Calculated properties

r2SCAN+rVV10 gives the (061) face of orthorhombic hafnium zirconium nitride (HfZr₂N) (Cmc2₁, No. 36) a surface energy σ of 2.2 J/m².

r2SCAN+rVV10 gives the (112̄1) face of trigonal AlGeP (P3m1, No. 156) (remark: may be polar) a surface energy σ of 1.3 J/m².

DFT (PBEsol) predicts that the (11-21) surface of Ti5Si3C (P63/mcm) has a surface energy σ of 2.6 J/m².

DFT (PBEsol) predicts that the (301) surface of Ta3B2 (P4/mbm) has a surface energy σ of 3.7 J/m².